Calculated properties

According to DFT (PBEsol), a (100)-oriented surface of ordered GaP0.5As0.5 (P-4m2, #115) (thickness t = 5.9 Å) has a surface formation energy of 0.82 J/m^2. According to DFT-LDA, a (110)-oriented surface of Ni3Ga2Sb2 (C2/m, #12) (thickness t = 7.3 Å) (remark: doubtful: it includes the strain energy of another functional's geometry) has a surface formation energy of 1.28 J/m^2. Experimentally, the (110) surface of GaP (F-43m) has a surface energy of 1.5 J/m² (single crystal, (110) face, indentation bend fracture). According to LDA (VWN), a (110)-oriented surface of GaP (thickness t = 9.6 Å) (remark: doubtful: it includes the strain energy of another functional's geometry) has a surface formation energy of 1.00 J/m^2. At the r²SCAN+D3(BJ)-ATM level, a (100)-oriented surface of TiIrO4 (Cmmm, #65) (thickness t = 9.5 Å) shows a surface formation energy of 1.75 J/m^2.